Calculated properties

A Ba-on-Ca substitution in CaF2 in Fm-3m was studied in r²SCAN, where its net atomic charge of Ba from Bader analysis, defect charge state 0 equals 1.68 e and its net atomic charge of Ba from Bader analysis, defect charge state -1 equals 1.24 e.
Sb_i in amorphous Ti47N33O20 (initially placed in the largest voids and relaxed, averaged over sites) was studied in r²SCAN (remark: a learned potential made the glass), where its Sb Bader charge at the local minimum equals -1.08 e, its volume enclosed by the zero-flux surfaces around Sb at its equilibrium site equals 31.3 Å3, its μ(Sb) at the equilibrium site equals 0 Bohr magnetons and its separation of the antimony atom from its closest neighbor in the relaxed state equals 2.63 Å.
A F-on-O substitution adjacent to a Mg-on-Al substitution in theta-Al2O3 (most stable configuration of each charge state) was studied in HSE06 (remark: not checked against measurements), where its trap level Et − Ev (+/0) equals 0.16 eV, its pressure coefficient of the energy separation from the VBM up to the (+1/0) level equals -8 meV/GPa and its d(EC − ET)/dp, +1/0 level equals 53 meV/GPa.
Ga diffusion by exchange with a vacancy in TiB2 in P6/mmm (substitutional on the Ti site, paired with V_Ti) was studied in RPBE on r2SCAN geometries (remark: not checked against measurements; may not be converged with the cell's size), where its Eb(solute–vacancy), with Eb > 0 for attraction equals 0.19 eV.
Within r2SCAN+rVV10, SiMe3(NMe2) adsorbed on AlN(10-10), with one NH2 on each top Al and one H on each top N (coverage 1.08 per nm², intact) (remark: not checked against measurements) is found to have an energy of adsorption, negative when adsorption is favorable of -0.60 eV.
B1-phase AlN with Be occupying 25% and Hf occupying 25% of cation sites (relaxed lattice parameters and positions (zero stress), one Al24Be12Hf12N48 SQS, no configurational averaging) was studied in HSE06 on r2SCAN+rVV10 geometries (remark: this method missed its lab check), where its theoretical band gap (counting any defect levels) equals 2.89 eV.
Within HSE06, an Er-on-Ge substitution in alpha-quartz GeO2 (remark: this charge state isn't settled) is found to have a nearest-neighbor Er-O distance (charge state +3) of 1.99 Å, an off-center distance of the Er dopant, charge state +3 of 2.18 Å, a nearest-neighbor Er-O distance (charge state +2) of 2.03 Å, an off-center distance of the Er dopant, charge state +2 of 1.88 Å, a nearest-neighbor Er-O distance (charge state +1) of 2.04 Å and an off-center distance of the Er dopant, charge state +1 of 1.46 Å.
Cd on Mg's site in MgAl2O4 spinel in Fd-3m was studied in r2SCAN with HSE06 band edges + a polaron self-interaction correction (remark: may be too deep; the host's gap may be too narrow), where its trap level Et − Ev (+/0) equals 0.88 eV and its trap depth Ec − Et (+/0) equals 6.30 eV.
WOCl4(a) → WCl4(a) + O(a) on Si-terminated t-WSi2(112) predosed to a coverage of 7.2 H atoms/nm² (supercell area of 1.24 nm²) was studied in RPBE//rev-vdW-DF2 (remark: the layer rearranges into a higher form than its reference, and a lower one may exist; the clean surface was searched harder than the layer; DFT didn't follow the whole path; it binds differently on the clean surface), where its difference in gas-referenced transition-state energy between the covered and clean surfaces (covered − clean) equals 0.94 eV.
Within HSE06, a Te-on-Se substitution in 2H-MoSe2 (each chemical potential set to the energy per atom of the pure element) (remark: not checked against measurements) is found to have a formation energy with the Fermi level at midgap of 0.73 eV, a q minimizing the formation energy E_f(q) at EF = Eg/2 above the VBM of 0.00 e and a defect formation energy of the 0 charge state for EF at the valence band edge of 0.73 eV.
interstitial C near the interface of amorphous SiO2 on amorphous InGaZnO4 (1.4 Å into the amorphous InGaZnO4 from interface 2, bonded to 1 Ga + 2 O at charge +2, bonded to 2 O + 1 Zn at charge 0) was studied in r²SCAN (remark: one site in one model; the glass itself may hold the carrier; includes a wider rearrangement of the stack; the defect moves or rebonds away from this site; not converged with the cell's size; the same calculation in HSE06 missed its lab check), where its Et − Ev (+2/0), a-InGaZnO4 equals 1.34 eV.
Within r²SCAN, an O atom (bonded to 2 Ga and 1 Zn at 1.82 to 2.02 Å) in non-crystalline In–Ga–Zn oxide with [In]:[Ga]:[Zn] = 1:4:1 (quenched, defect-free, sample ID 7) (remark: such values missed their lab check; a learned potential made the glass) is found to have a ¹⁷O QCC (C_Q) of 6.28 MHz and an EFG asymmetry parameter η of 0.63.